Simulation summary

r2SCAN+rVV10 gives a surface Zn atom (bonded to 3 O, and to O of the adsorbate; 1.4 Å below the adsorbate-free surface's top heavy atom) beside the adsorbed product of the step OH* + CF3COOH → O2CCF3* + H2O on hydroxyl-terminated wurtzite ZnO(0001) with bridging OH at a surface density of 5.6 nm⁻² (surface coverage 0.92 nm⁻²) (remark: the slab has an unscreened polarization field; the product may have lower forms) a shortest bond length Zn-O of 1.93 Å, a longest bond length Zn-O of 1.94 Å and a bond length Zn-O (to the adsorbate) of 2.04 Å.

r2SCAN+rVV10 predicts that a surface Zn atom (bonded to 4 O; 1.8 Å below the adsorbate-free surface's top heavy atom) beside reacted AlMe2Cl (split into CH3AlCl (on O) and CH3 (on O)) on bare amorphous InGaZnO4 substrate (surface coverage 0.86 nm⁻²) (remark: one small patch, and a learned potential made the glass; other products may be lower) has a shortest bond length Zn-O of 1.88 Å and a longest bond length Zn-O of 2.14 Å.